Calculated properties

Task: estimate the r2SCAN result for trigonal TiSnO3 in P-31m.
Answer: net magnetization 0.00 Bohr magnetons per atom

Task: estimate the r2SCAN result for NaBO2 in R-3c.
Answer: net magnetization 0.00 Bohr magnetons per atom

Task: estimate the r2SCAN result for orthorhombic TlZnMoO4(OH) in P212121.
Answer: net magnetization 0.00 Bohr magnetons per atom

Q: What does r²SCAN+rVV10 give for La2RhSn4 in Amm2?
A: The net magnetization is 0.00 Bohr magnetons per atom.

Q: What does r²SCAN+rVV10 give for cubic ordered Rb0.5K0.5Au in Fm-3m?
A: The net magnetization is 0.00 Bohr magnetons per atom.

Q: What does LDA give for monoclinic Sc(SCN)S in P21/m?
A: The net magnetization is 0.00 Bohr magnetons per atom.

Task: estimate the r2SCAN result for tetragonal ThPa3Co4Sn4 in I-42m.
Answer: net magnetization 0.00 Bohr magnetons per atom

Q: What does r²SCAN+rVV10 give for rhombohedral BaSnF6 in R-3?
A: The net magnetization is 0.00 Bohr magnetons per atom.

Task: estimate the r2SCAN result for orthorhombic Cs2SrBeI6 in Cmc21.
Answer: net magnetization 0.00 Bohr magnetons per atom

Task: estimate the r2SCAN result for tetragonal ZrSnPo in P4/nmm.
Answer: net magnetization 0.00 Bohr magnetons per atom

Task: estimate the HSE06 result for trigonal Tl6PdO3 in P-31m.
Answer: net magnetization 0.00 Bohr magnetons per atom

Task: estimate the r²SCAN+rVV10 result for monoclinic Hg3SO4 in P2/c.
Answer: net magnetization 0.00 Bohr magnetons per atom

Task: estimate the r2SCAN result for NaCaBO3 in P63/m.
Answer: net magnetization 0.00 Bohr magnetons per atom

Q: What does r²SCAN+rVV10 give for orthorhombic Na4SnSb3 in Amm2?
A: The net magnetization is 0.00 Bohr magnetons per atom.

Q: What does r2SCAN give for orthorhombic LaNi4Al in Cmmm?
A: The net magnetization is 0.00 Bohr magnetons per atom.

Task: estimate the r²SCAN+rVV10 result for RbLuHgSe3 in Cmcm.
Answer: net magnetization 0.00 Bohr magnetons per atom

Q: What does r2SCAN give for cubic MgPd6PbB in F-43m?
A: The net magnetization is 0.00 Bohr magnetons per atom.

Task: estimate the r2SCAN result for PbBiAuF8 in I-4.
Answer: net magnetization 0.00 Bohr magnetons per atom

Q: What does r2SCAN give for monoclinic SrHg3Bi in Cm?
A: The net magnetization is 0.00 Bohr magnetons per atom.

Task: estimate the r²SCAN+rVV10 result for BaPbF6 in C2/m.
Answer: net magnetization 0.00 Bohr magnetons per atom

Q: What does r²SCAN+rVV10 give for K3BN2 in P42/mnm?
A: The net magnetization is 0.00 Bohr magnetons per atom.

Q: What does r²SCAN+rVV10 give for LuScTeO6 in P312?
A: The net magnetization is 0.00 Bohr magnetons per atom.

Q: What does r2SCAN give for LuInGa2 in P4/mmm?
A: The net magnetization is 0.00 Bohr magnetons per atom.

Q: What does r2SCAN give for monoclinic Cs2Na3TaO5 in C2/c?
A: The net magnetization is 0.00 Bohr magnetons per atom.